Simulation summary

PET-OMat-S (machine-learned potential) run on In5NP2Sb2 in R3m finished: V/N = 27.9 Å^3/atom
HISS run on Ti6PdSb in Pm-3 finished: D(E) averaged from about 0.4 eV below to about 0.4 eV above E_F = 0.666 states/eV per atom